Simulation summary

Q: What does rev-vdW-DF2 give for an adatom of Ti on free-standing monolayer 1T-PtSe2?
A: The stable charge state at midgap Fermi level is 0.00 e.

Task: estimate the scalar-relativistic ωB97M-V result for the isolated neutral Mn–In diatomic system (ΔE = E_pair − ΣE_atom, lowest electronic state identified) (remark: not checked against measurements).
Answer: energy relative to the separated atoms at R = 0.7 Å 597.0 eV, energy relative to the separated atoms at R = 0.8 Å 361.0 eV, energy relative to the separated atoms at R = 0.9 Å 231.2 eV, energy relative to the separated atoms at R = 1 Å 153.0 eV, energy relative to the separated atoms at R = 1.1 Å 101.8 eV and energy relative to the separated atoms at R = 1.2 Å 68.80 eV

Q: What does transition-state theory on optB88-vdW//r2SCAN+rVV10 (no better than guessing on published processes) give for the initial uptake of bis(tert-butylimido)bis(dimethylamido)molybdenum after the inhibitor bis(dimethylamino)dimethylsilane (100 Pa; a full layer wherever it stays) on bare W(110) vs. amorphous Si3N4 (4.3 nm⁻² NH2, 4.3 nm⁻² NH) (precursor pressure at the surface 10 Pa) (remark: r2SCAN+rVV10 missed its lab check on sticking probabilities; first steps on ideal surfaces, not a film's selectivity; one patch of a glass that a learned potential made; the slab has a lower form; this approach missed its lab check on selectivity; uptake on W(110) is rough)?
A: The base-10 logarithm of the uptake rate on W(110) relative to Si3N4 at 150 °C is -37.4, the base-10 logarithm of the uptake rate on W(110) relative to Si3N4 at 250 °C is -30.6 and the base-10 logarithm of the uptake rate on W(110) relative to Si3N4 at 350 °C is -25.9.

Task: estimate the HSE06 + Boltzmann transport with a constant mean free path result for orthorhombic Ta-Pt compound TaPt3 [No. 59] (crystal structure from r2SCAN, cell edges a, c, b in order of increasing length) (remark: the same calculation in r2SCAN missed its lab check; so anisotropic that a polycrystal's value can lie far from the mean).
Answer: apparent charge-carrier density from the modulus of the mean Hall constant at 295 K 3.17 ×10²² cm⁻³ and μ_Hall/ℓ (T = 295 K, MFP ℓ in nm) 1.17 cm² V⁻¹ s⁻¹

Q: What does DFT-HSE06 give for Te_{O} in monoclinic HfO2 (4-coordinate O site, mean O–Hf bond length 2.20 Å, spin-only moments 0 μB (charge +4) and 1 μB (charge +3)) (remark: it has rearranged away from the named sites; one charge is never the lowest (negative U); an unsure charge correction; such energies were too low in their lab check)?
A: The vertical emission energy for radiative capture of an electron by the defect in charge state +4 is 1.37 eV and the vertical photoionization energy for electron emission from charge state +3 is 4.38 eV.

Q: What does rev-vdW-DF2 give for Mo(HBr)(NH2)Br2/β-Mo2N(001) (mixed Mo/N termination) (remark: some starts fell apart, so it may be short-lived)?
A: The d_min(Mo_ads-Mo_surf) is 2.42 Å, the shortest Br-Mo distance (adsorbate Br, surface Mo) is 2.65 Å, the shortest N-Mo distance (adsorbate N, surface Mo) is 2.11 Å, the largest Mo-Br bond length inside the adsorbate is 2.66 Å, the Br–H bond length in the adsorbate is 1.50 Å and the Mo–N bond length in the adsorbate is 2.20 Å.

Q: What does rev-vdW-DF2 give for tin replacing one silicon atom in the topmost atomic plane of the nickel/silicon-terminated (111) surface of NiSi (unit cell with b < a < c) (remark: this method missed its lab check on pure metals)?
A: The energy to substitute tin for silicon, with solid α-tin and solid silicon as reservoirs is -0.38 eV and the seg. energy (ref. like site at depth 4.9 Å, negative favors this site) is -1.58 eV.

Task: estimate the ωB97M-V//ωB97X-D3(BJ) result for CF2⁻ formation from gaseous C2F5 by electron-induced ion-pair dissociation, leaving CF3⁺ (parent molecule: pentafluoroethyl radical) (remark: not checked against measurements).
Answer: thermochemical threshold Eth(0 K) 11.14 eV

Q: What does B2GP-PLYP-D3(BJ)//ωB97X-D3(BJ) give for gaseous MoCl3(NH2)⁻ (quartet, anion of: amidotrichloromolybdenum) (remark: the doublet is spin-contaminated, so the true gap may differ much)?
A: The doublet–quartet electronic energy gap (ED − EQ) is 0.59 eV.

Task: estimate the LAK on r2SCAN geometries result for an H atom (neighbours Zn at 1.90 Å (which has 4 O), In at 2.08 Å (5 O), In at 2.44 Å (5 O); nearest O at 2.27 and 2.30 Å) with the most spin in its sphere at interstitial H (charge 0; as H on metal; nearest metals Zn at 1.9 Å, In at 2.1 Å, In at 2.4 Å, Zn at 2.8 Å and In at 3.3 Å) in amorphous In-Ga-Zn-O (In:Ga:Zn = 3:1:2) (remark: a learned potential made the glass; the structure isn't a minimum in HSE06; this form is never the stable one in HSE06).
Answer: Ns↑ − Ns↓ in the atom's PAW sphere 0.192 electrons

Task: estimate the rev-vdW-DF2//r2SCAN+rVV10 result for the reaction Si(nBu)(OH)3 → Si(nBu)(OH)2* + OH* (Si(nBu)(OH)3 = butyltrihydroxysilane) on bare Ru(0001) surface (1.01 nm² of surface per supercell) (remark: r2SCAN+rVV10 missed its lab check on barriers).
Answer: transition-state energy relative to the adsorbed state 0.25 eV and ETS relative to the separated reactants -1.08 eV

Q: What does transition-state theory on ωB97M-V//r2SCAN+rVV10 give for MoO2Br2 adsorbed on amorphous TiO2 film surface with an areal OH density of 4.1/nm² (in-plane cell area 1.46 nm², pressure of the gas 10 Pa) (remark: not checked against measurements; one patch of a glass that a learned potential made)?
A: The common logarithm of the fraction of sites occupied by the intact molecule at equilibrium at 250 °C, disregarding reactions is -2.2.

Task: estimate the DFT-PBEsol result for polar orthorhombic (Pca21) Hf0.5Zr0.5O2 with Sc on 6.25% of the cation sites and compensating vacancies on 1.56% of the O sites ((001) film at 0% biaxial strain, one quasi-random Hf15Zr15Sc2O63 cell) (remark: not checked against measurements).
Answer: cell length a 5.233 Å, unit-cell parameter b 5.034 Å and lattice constant c 5.066 Å

Q: What does HSE06 on r2SCAN+rVV10 geometries give for polar orthorhombic (Pca21) Hf0.5Zr0.5O2 with Ce on 6.25% of the cation sites (film orientation (111), biaxial strain -2%, one Hf15Zr15Ce2O64 SQS, switching path: uniform, polar ↔ spacer layer swap)?
A: The calculated band gap (at the transition state) is 4.18 eV.

Task: estimate the DFT-PBEsol result for the band of the P-H stretch of PH2 bonded to Si (2 modes per cell) at the reacting site after the step PH3(g) → PH2* + H* (at the two atoms of one dimer (bare Si and bare Si)) on bare Si(001) slab with the (2×1) reconstruction (computational cell 2.4 nm² in area) (remark: the product may have lower forms).
Answer: mean harmonic wavenumber weighted by IR intensity 2273 cm-1

Q: What does r2SCAN+rVV10 give for bis(cyclopentadienyl)dimethylhafnium adsorbed on bare Cu(111) surface (0.88 nm² of surface per supercell)?
A: The d_min(H_molecule–Cu_surface) is 1.99 Å and the q_Bader of the adsorbed molecule is 0.03 e.

Q: What does DD-PBE0 give for F on O's site in amorphous In-Ga oxide (In:Ga = 1:2) (at an O site originally bonded to Ga at 1.79 Å, Ga at 1.83 Å) (remark: a learned potential made the glass; not checked against measurements; one site in one model)?
A: The O vacancy filling energy relative to ½F2 (q = 0 empty, q = +1 filled, EF at the CBM, negative if exothermic) is -2.98 eV and the O vacancy filling energy relative to ½F2 (q = +2 empty, q = +1 filled, EF at the CBM, negative if exothermic) is -6.30 eV.

Q: What does PBE0-D3(BJ) give for the gas-phase reaction BCl2(hfac) → BCl2 + hfac (hfac: hexafluoroacetylacetonato) (remark: not checked against measurements)?
A: The BDE at 298 K is 526.3 kJ mol⁻¹ and the entropy of reaction at 298 K and 1 bar is 220 J/(mol K).

Task: estimate the PBE0-D3(BJ) result for the gas-phase reaction ZrEtCl3 → ZrHCl3 + C2H4 (remark: not checked against measurements).
Answer: molar enthalpy of reaction, Δ_rH_m, at 298 K 155.5 kJ mol⁻¹ and entropy of reaction at 298 K and 1 bar 138 J/(mol K)

Q: What does r2SCAN+rVV10 give for a wurtzite-type GaN(0001) capacitor with Si-terminated NiSi2(111) electrodes at zero bias (8-cation-layer film, CaF2-type NiSi2 strained to the film lattice, abrupt monodomain model) (remark: not checked against measurements)?
A: The mid-film strain along the film normal, referenced to bulk with identical in-plane lattice constants is 0.0 % and the average out-of-plane polar cation–anion displacement in the bulk is 0.64 Å.

Q: What does r2SCAN + Landauer transport give for the Mo-Mo contact between bcc (110) faces with interfacial N at 3.6 at/nm² (stack given from the bottom upwards, close-packed rows aligned) (remark: this method missed its lab check on sharp joins of pure metals; an idealized interface)?
A: The RA is 0.458 fΩ m², the mean reflection coefficient for electrons is 34.6 % and the G/A (Landauer) is 0.7568 ×10¹⁵ S/m².

Task: estimate the transition-state theory on r2SCAN+rVV10 result for the reaction O-H* + B2H6 → O-BH2* + BH3* + H2 (with further changes of bonds) on amorphous SiO2 with 4.1 OH per nm² (1.45 nm² cell, gas at 10 Pa) (remark: not checked against measurements; one patch of a glass that a learned potential made; other bonds change too; the slab has a lower form).
Answer: EA (Arrhenius) for volatile product desorption at 250 °C 0.05 eV, log10 of the prefactor of desorption of the gaseous product in s⁻¹ at 250 °C 12.4 and common logarithm of k_des in s⁻¹ for the volatile product at 250 °C 11.9

Task: estimate the ωB97M-V//ωB97X-D3(BJ) result for gaseous CH2BrI (name: bromoiodomethane).
Answer: contribution of iodine 5p atomic orbitals to the molecular orbital holding the excess electron in the dissociated anion 98 % and excess-electron orbital RMS radius, dissociated anion 1.6 Å

Q: What does detailed balance with unit sticking on optB88-vdW//rev-vdW-DF2 give for TiF3 on the Al-terminated (110) surface of Al3Ti (remark: the same calculation in rev-vdW-DF2 missed its lab check on binding energies)?
A: The log10 k_des (s⁻¹) at 200 °C is -8.2, the log10 k_des (s⁻¹) at 300 °C is -3.6 and the log10 k_des (s⁻¹) at 400 °C is -0.4.

Task: estimate the r2SCAN with semicore states result for an O atom (bonded to 4 In at 2.12 to 2.24 Å) in amorphous In-Ga oxide (In:Ga = 3:1) (defect-free, quenched sample 2) (remark: such values missed their lab check; a learned potential made the glass).
Answer: ¹⁷O NMR quadrupolar coupling parameter C_Q -2.31 MHz

Task: estimate the LAK result for hexagonal La-Rh-Sn compound LaRhSn [No. 189] (relaxed using the r2SCAN functional).
Answer: product of bulk resistivity and electron mean free path for current along a, with constant mean free path 22.1 ×10⁻¹⁶ Ω m², ρ₀λ product along c (constant mean free path approximation) 17.8 ×10⁻¹⁶ Ω m² and ρλ (constant λ, from direction-averaged σ) 20.5 ×10⁻¹⁶ Ω m²

Task: estimate the r2SCAN-D4//PBE0-D3(BJ) result for the gas-phase reaction Hhfac → CF3CCC(CF3)O + H2O (Hhfac: hexafluoroacetylacetone (enol), hfac: hexafluoroacetylacetonate) (remark: not checked against measurements).
Answer: 298 K enthalpy of reaction 228.8 kJ mol⁻¹

Q: What does r2SCAN+rVV10 give for interstitial P in 2H-MoTe2 [P63/mmc]?
A: The Bader charge on P for defect charge state q = +1 is -0.44 e and the Bader charge on P for defect charge state q = -1 is -0.60 e.

Task: estimate the PBEsol on rescaled r2SCAN geometries result for a free-standing 1.52 nm diameter [110] nanowire of cubic Rh-Al compound RhAl [No. 221] (58 atoms per unit cell, composition Al29Rh29) (remark: this method missed its lab check on elements' work functions).
Answer: WF 4.25 eV

Task: estimate the rev-vdW-DF2 result for the reaction Ir(EtCp)(cod)* → Ir(cyclo[C(CHCH3)CHCHCHCH])(cod)* + H* on Ir(111) precovered with 0.6 (EtCp) per nm² (1.61 nm² cell, cod: 1,5-cyclooctadiene).
Answer: C-H bond length in the transition state (breaking bond) 1.42 Å, magnitude of the TS imaginary frequency with the slab atoms held fixed 740 cm-1, net atomic Bader charges summed over the adsorbate in the transition state 0.22 e and ZPE(TS) − ZPE(reactant state) -0.11 eV

Q: What does DFT-HSE06 give for a Si dangling bond (backed by three O) near the interface of SiO2 on Si(110) (4.3 Å into the amorphous SiO2 from interface 2, total charge 0, reaction: Si• + H2 → Si-H + H) (remark: one path at one site in one model; the products have a lower arrangement; this method missed its lab check)?
A: The EFS relative to neutral DB + H2(g) is 0.53 eV.

Task: estimate the G₀W₀@r2SCAN + r2SCAN relaxation energies result for N on O's site in tetragonal BaTiO3 [P4mm] (on the 2c site with 2 Ti neighbours at a mean 1.99 Å) (remark: the perfect host is probably unstable at 0 K; the host's gap is unsure; not converged with the cell's size; not checked against measurements).
Answer: ε(0/-) − Ev 1.26 eV